{"formula": "titanium tin oxide Ti3SnO7", "sg": "P2_1, monoclinic", "xc": "r²SCAN", "density ρ [g cm⁻³]": 4.68, "decomposition energy ΔEd (compound minus competing phases) [meV per atom]": 32, "cohesive energy Ec [eV/atom]": 6.33}
{"formula": "terbium iridium phosphide Tb16IrP15", "sg": "Im-3m, cubic", "xc": "r²SCAN", "density ρ [g cm⁻³]": 7.17, "decomposition energy ΔEd (compound minus competing phases) [meV per atom]": 39}
{"formula": "TmRhAl intermetallic", "sg": "Pnma, orthorhombic", "xc": "r²SCAN", "density ρ [g cm⁻³]": 9.01, "decomposition energy ΔEd (compound minus competing phases) [meV per atom]": -48, "N(EF) [per eV per atom]": 0.49}
{"formula": "LiBe7Sn8As16", "sg": "I-4", "xc": "r2SCANh", "density ρ [g cm⁻³]": 5.14, "decomposition energy ΔEd (compound minus competing phases) [meV per atom]": 32}